Calculated properties

r2SCAN-D4//ωB97X-D3(BJ) gives the gas-phase addition MoO2Br2 + SiH3N(CH3)2 → MoO(N(CH3)2)(SiH3O)Br2 (remark: not checked against measurements) an enthalpy of the singlet transition state relative to the separated reactants at 298 K of 8.2 kJ mol⁻¹.
r2SCAN-D4//ωB97X-D3(BJ) predicts that gas-phase HI activation by IrH(CO)3 through oxidative addition to yield IrH2I(CO)3 (remark: the same calculation in ωB97M-V missed its lab check on activation energies) has an enthalpy of the singlet transition state relative to the separated reactants at 298 K of -42.2 kJ mol⁻¹.
PBE0-D3(BJ)//ωB97X-D3(BJ) gives the gas-phase reaction RuHF4 + H2 → RuH2F3 + HF (remark: the same calculation in ωB97M-V missed its lab check on activation energies; spin-contaminated) an enthalpy of the doublet transition state relative to the separated reactants at 298 K of 178.7 kJ mol⁻¹.
PBE0-D3(BJ)//ωB97X-D3(BJ) gives the gas-phase silylation Cu(iPr-amd) + SiH2Cl2 → Cu(SiHCl2) + HiPr-amd (HiPr-amd: N,N'-diisopropylacetamidine, iPr-amd: N,N'-diisopropylacetamidinate) (remark: not checked against measurements; the saddle lies below the separated products) an enthalpy of the singlet transition state relative to the separated reactants at 298 K of -48.1 kJ mol⁻¹.